DFT results

With r2SCAN-L, we obtain for Ba<sub>2</sub>FeO<sub>6</sub>Sb (#225) (remark: not the ground state; doubtful) a direction-averaged hole mass m<sub>h</sub> (harmonic mean) of 0.716 mₑ.

With rVV10, we obtain for PbS<sub>6</sub>Si<sub>2</sub>Sn (#149) (remark: doubtful: the gap is so narrow that the bands may be inverted) a direction-averaged hole mass m<sub>h</sub> (harmonic mean) of 1.515 mₑ.

Calculations on BeCd<sub>4</sub>S<sub>5</sub> (#82) with PBEsol yield a direction-averaged hole mass m<sub>h</sub> (harmonic mean) of 0.359 mₑ, a polycrystalline shear modulus in the Voigt-Reuss-Hill approximation of 23.28 GPa, an aggregate Young's modulus Y (VRH) of 62.61 GPa, a stiffness matrix element C11 of 91.69 GPa and a stiffness matrix element C12 of 50.45 GPa.

With r²SCAN, we obtain for In2AlGaTe3Se (Cm) (remark: doubtful) a direction-averaged hole mass m<sub>h</sub> (harmonic mean) of 0.432 mₑ.